Task: estimate the PBE0-D3(BJ)//ωB97X-D3(BJ) result for the gas-phase dissociative ionization e⁻ + CoCp(CO)(N2) → CoCp(N2)⁺ + CO + 2 e⁻ (remark: not checked against measurements; a ground state's spin is unsure).
Answer: thermochemical threshold E<sub>th</sub>(0 K) 8.04 eV

Q: What does DD-RSH-CAM give for Sb<sub>S</sub> in zincblende cadmium sulfide (space group F-43m) (remark: this method missed its lab check on levels)?
A: The ZPL energy for electron capture by the 0 charge state is 1.02 eV, the relaxation energy E<sub>rel</sub> (electron capture, initial charge 0) is 0.49 eV, the mean phonon energy of the q → q − 1 electron-capture transition with q = 0 is 23 meV, the Huang–Rhys factor (lower bound) for electron capture in the 0 charge state is 21.9, the classical electron capture barrier ΔE<sub>b</sub> (initial charge 0) is 0.14 eV and the peak emission energy E<sub>em</sub> for electron capture at charge 0 (if radiative) is 0.53 eV.